DFT results

WC gives TaAlSn intermetallic (Imma, orthorhombic) (remark: doubtful: the cell and its end members may not have kept one structure) a ΔH_mix relative to TaSn2 (I4/mcm) and TaAl2 (I4/mcm) of 58.92 meV/atom. PET-OMat-S (machine-learned potential) predicts that Ta2Al3Sn (Fmmm) (remark: doubtful: the cell and its end members may not have kept one structure) has a ΔH_mix relative to TaSn2 (I4/mcm) and TaAl2 (I4/mcm) of 7.849 meV/atom.